Simulation summary

Formula & System & Method & Remark & ΔBE(Hf 4f7/2) vs. the substrate peak [eV] \\
\hline
amorphous HfO2 with 6.7 OH per nm² & surface Hf atom (bonded to 7 O, and to Si of the adsorbate; 3.3 Å below the adsorbate-free surface's top heavy atom) beside intact adsorbed SiH2, coverage 0.84 per nm² & PBEsol ΔSCF on r²SCAN+rVV10 geometries & its lab check passed, but had no case like this; one small patch, and a learned potential made the glass; at best metastable, as a reacted form is lower; a bond of the surface opens; less sure for a transition metal in a compound & -0.51 \\